gaseous Ir(hfac)(C2H4), name: (ethylene)(hexafluoroacetylacetonato)iridium / ωB97X-D3(BJ) / ZPVE: 3.352 eV
AlMe2Cl adsorbed on chlorinated α-Al2O3(0001), with 5.1 terminal Cl and 5.1 bridging OH per nm², molecularly adsorbed at 0.73 per nm² / HSE06-D3//r2SCAN+rVV10 (remark: not checked against measurements) / E(adsorbate/surface) − E(surface) − ½E([AlMe2Cl]2): -0.20 eV
SiPh(OMe)3 adsorbed on amorphous SiO2 with 4.1 OH per nm², coverage 0.69 per nm², intact / ωB97M-V//r2SCAN+rVV10 (remark: the same calculation in r2SCAN+rVV10 missed its lab check; one small patch, and a learned potential made the glass; the surface is metastable, as it has a lower form) / adsorption energy, defined as E(adsorbate/surface) − E(surface) − E(free adsorbate): -1.53 eV
one Cr atom on free-standing monolayer 1T-PtS2 with one S vacancy in the upper face, at the transition state for passing through / r2SCAN+rVV10 / h above the central plane of the sheet: 0.36 Å / QTAIM charge of Cr: 1.16 e / Cr magnetic moment (Hirshfeld): 2.90 μB / total magnetic moment: 2 μB / r$_{min}$(Cr–Pt): 2.34 Å / r$_{min}$(Cr–S): 2.34 Å
amorphous multicomponent oxide with In, Ga and Zn cations in a mole ratio of 1:3:6, Zn atom (neighbours O at 1.89, 1.93, 2.01 and 2.01 Å; nearest metal Ga at 2.81 Å; 4.57 Å from the defect) at an O vacancy (charge +1; the missing O was bonded to 2 Ga and 1 Zn; nearest metals Ga at 1.7 Å, Ga at 1.8 Å, Zn at 2.6 Å, Zn at 3.2 Å and Ga at 3.3 Å) / LAK on r2SCAN geometries (remark: a learned potential made the glass; this form is never the stable one in HSE06) / s-orbital spin population in the atom's PAW sphere: 0.002 electrons / p-orbital spin population in the atom's PAW sphere: 0.003 electrons / d-projected spin population within the atomic PAW sphere: 0.002 electrons
beta-Si3N4 [P63/m], Sn on Si's site, charge -2, Sn relaxed off the site, like an interstitial beside a vacancy / r²SCAN / on-site spring constant k$_{min}$ of tin in the most compliant direction: 12.4 eV/Å² / intermediate principal value of the onsite force-constant tensor Φ$_{ii}$ of the tin atom: 12.4 eV/Å² / on-site force constant of Sn along the stiffest direction: 24.3 eV/Å²
gas-phase DI process e⁻ + SiCl(NH$_{2}$)$_{2}$ → 2e⁻ + SiCl(NH$_{2}$)⁺ + NH$_{2}$ / PBE0-D3(BJ)//ωB97X-D3(BJ) (remark: not checked against measurements) / E$_{th}$ (thermochemical, 0 K): 11.42 eV
Ti(NH)Br(ad) → Ti(HBr)N(ad) on TiN(100) (N/Ti-terminated) / harmonic transition-state theory on r2SCAN+rVV10//rev-vdW-DF2 (remark: the same calculation in rev-vdW-DF2 missed its lab check on barriers) / log10(k$_{f}$/s⁻¹) at 200 °C: -21.8 / log10(k$_{f}$/s⁻¹) at 300 °C: -15.7 / log10(k$_{f}$/s⁻¹) at 400 °C: -11.4 / log10 of the reverse rate constant in s⁻¹ at 300 °C: 12.4
Mo(110)-(2×1)-O (θ = 1/2, 3-fold hollow sites), intact adsorbed hexafluorobutadiene, adsorbate coverage of 0.89 per nm² / r2SCAN on r2SCAN+rVV10 geometries (remark: a bond of the surface opens) / WF after adsorption: 5.55 eV
amorphous indium-gallium oxide (1:1 In:Ga), O atom (bonded to 1 In and 2 Ga; 2.74 Å from the defect) (the higher in coupling of 2 such) at an O vacancy (charge 0; the missing O was bonded to 1 In and 2 Ga; nearest metals Ga at 1.5 Å, Ga at 1.6 Å, In at 2.3 Å, In at 3.5 Å and Ga at 3.6 Å) / LAK on r2SCAN geometries (remark: such values missed their lab check; a learned potential made the glass; includes a lasting rearrangement of the glass) / ¹⁷O QCC (C_Q): 5.42 MHz
the aqueous oxidation of the Si-Si bond of Si(OH)3-SiH2OH (a cluster model of silicon) by HO2⁻, 3 further explicit waters, etchant at 1 mol/L, multistep oxidation / ωB97M-V/SMD//B3LYP-D4 (remark: this method missed its lab check; no saddle was found, so a constrained structure stands in for it) / activation free energy from the separated reactants to the first transition state (Si–O bond formation) at 25 °C: 12.8 kJ/mol
bare W(110), tetrakis(tert-butoxo)hafnium adsorbed on a full inhibitor layer of bis(dimethylamino)dimethylsilane (bound by SiMe2(NMe2)2 → SiC4H12N* + C2H6N*; 1.3 per nm²), less one molecule per cell,, 1.48 nm² cell / transition-state theory on r2SCAN+rVV10 (remark: not checked against measurements; crowded by its periodic images; with estimated vibrations) / Arrhenius activation energy of molecular desorption at 250 °C: 1.33 eV / log10 of the prefactor of molecular desorption in s⁻¹ at 250 °C: 24.2 / log10 k$_{des}$ (k$_{des}$ in s⁻¹) for desorption of the intact molecule at 150 °C: 8.3 / log10 k$_{des}$ (k$_{des}$ in s⁻¹) for desorption of the intact molecule at 250 °C: 11.4
a-InGaZnO$_{4}$ at a low density of 5.24 g/cm³, O atom (of a hydroxyl; neighbours Ga at 2.09 Å (which has 5 O), Ga at 2.10 Å (5 O), Zn at 2.15 Å (4 O); H at 0.968 Å; 0.97 Å from the defect) at interstitial H (charge +1; as a hydroxyl; nearest metals Ga at 2.4 Å, Ga at 2.5 Å, Ga at 2.5 Å, Ga at 2.6 Å and Zn at 2.8 Å), broadened by 1 eV, energy scale aligned to the experimental peak of ZnO / r2SCAN with half a core hole (remark: not checked against measurements; a learned potential made the glass) / peak absorption cross section at the oxygen K edge (1st peak out of 2): 1.19 Mb / σ$_{peak}$ (O K-edge, 2nd of 2 peaks): 1.04 Mb
addition channel of the gas-phase MoO$_{2}$F$_{2}$ + HCHO reaction leading to Mo(HCOO)(OH)F$_{2}$ / PBE0-D3(BJ)//ωB97X-D3(BJ) (remark: not checked against measurements) / enthalpy change from reactants to products at 298 K: -32.1 kJ/mol
amorphous Ta2O5 with 4.7 OH per nm², band of the bend of OH bonded to two Ta (the lower in wavenumber of 2 such; one mode per cell), 1.3 nm² cell / rev-vdW-DF2 (remark: such values missed their lab check in r2SCAN+rVV10; one small patch, and a learned potential made the glass) / band position (harmonic approximation): 789 cm⁻¹
Cl/Si(100)-(2×1) (1 ML, one Cl per dimer atom), O atom (in O4Ru; bonded to Ru, and to 2 Si of the surface; O-Ru 2.26 Å, O-surface Si 1.65 to 1.72 Å; one of 2 alike) of reacted RuO4 (split into Ru (on Si) and 4 × O (on Si)), adsorbate coverage of 0.85 per nm² / PBEsol ΔSCF on r2SCAN+rVV10 geometries (remark: its lab check passed, but had no case like this; other products may be lower; less sure, as electrons probably drifted into a level that the hole pulls down) / O 1s core-electron binding energy (CEBE) from the adsorbate-free substrate's vacuum level on a scale anchored to one measured line: 537.40 eV